Simulation summary

- SiF2CH3 adsorbed on Si-terminated t-WSi2(112): optB88-vdW//rev-vdW-DF2 (remark: the same calculation in rev-vdW-DF2 missed its lab check) formation energy ΔEf with respect to gaseous CH4, SiH4, HF and H2 -3.39 eV
- clean (110) facet of W, reaction HfCp2Me2 → Hf(C5H5)2Me* + Me* (HfCp2Me2 = bis(cyclopentadienyl)dimethylhafnium) at a full inhibitor layer of aniline (bound by aniline → C6H6N* + ½ H2; 2.0 per nm²), 1.48 nm² cell: optB88-vdW//r2SCAN+rVV10 (remark: not checked against measurements; from a constrained structure, not a true saddle) apparent activation energy relative to the separated reactants 0.88 eV, activation barrier relative to the adsorbed state 1.91 eV, ΔETS = ETS(with inhibitor) − ETS(without inhibitor), best site on each surface 2.44 eV
- oxidative attack by H2O2 on the Si–H bond of SiH3-H in water, 3 further explicit waters, etchant at 1 mol/L, one-step oxidation: LC-ωPBE-D3(BJ)/SMD//B3LYP-D4 (remark: this method missed its lab check) effective activation Gibbs energy at 25 °C (maximum rise above the lowest preceding minimum, reactants included) 159.8 kJ/mol, log10 of the pseudo-first-order Eyring rate constant per bond in s⁻¹ at 25 °C and 1 mol/L etchant -15.2
- electron-impact dissociative attachment of SeOCl gas forming SeCl and O⁻: B2GP-PLYP-D3(BJ)//ωB97X-D3(BJ) (remark: not checked against measurements) thermodynamic threshold (T = 0 K) 2.51 eV
- Al2Cu in I4/mcm, freestanding [001]-oriented nanowire, 1.35 nm in diameter,, 48 atoms per repeat, as Al32Cu16: PBEsol on rescaled r2SCAN geometries (remark: partly reconstructed from the ideal cut) Fermi-level DOS per atom 0.352 states/(eV atom)
- substitutional N on the O site in amorphous In-Ga-O (In:Ga = 1:2), charge 0, with N bonded to Ga at 1.96 Å, Ga at 1.97 Å, In at 2.19 Å: DFT-r2SCAN (remark: a learned potential made the glass) Bader charge of that N -1.16 e
- gas-phase reaction MoO2(iPr-amd)2 → MoO2(iPr-amd) + iPr-amd, iPr-amd: N,N'-diisopropylacetamidinato: r2SCAN-D4//PBE0-D3(BJ) (remark: not checked against measurements) BDE at 298 K 278.0 kJ/mol
- bare β-Ga2O3(010), top Ga atom (originally bonded to 3 O) carrying 1 OCH3 (the surface has 1 H on its O atoms), 1.37 nm² cell: r2SCAN+rVV10 (remark: the surface is metastable, as it has a lower form) Ga Bader charge 1.94 e, net Bader charge of all ligands -0.62 e, displacement of the Ga atom toward the vacuum 0.33 Å, shortest gallium–surface bond length 1.78 Å, residual coordination number of the Ga atom to the surface 3